Pb4TeS3 (No. 221) by B3PW91 (remark: doubtful: it includes the strain energy of another functional's geometry) → energy of mixing ΔE_mix (reference states: PbS and PbTe, both in space group Fm-3m) 75.20 meV atom⁻¹
Pb2TeS (No. 123) by HSE06 (remark: doubtful: it includes the strain energy of another functional's geometry) → energy of mixing ΔE_mix (reference states: PbS and PbTe, both in space group Fm-3m) 93.70 meV atom⁻¹
Pb4Te3S (No. 221) by LDA (remark: doubtful: the cell and its end members may not have kept one structure) → energy of mixing ΔE_mix (reference states: PbS and PbTe, both in space group Fm-3m) 61.50 meV atom⁻¹